Simulation summary

Si: silicon with 5 H added, structure 4779f5 by PBEsol => E_rel (start = 0) -0.98 eV
HfO2: polar orthorhombic HfO2 with 1 La and 2 O added, and 1 Hf removed, in charge state −1, structure 2738e9 by PBEsol => E_rel (start = 0) 0.30 eV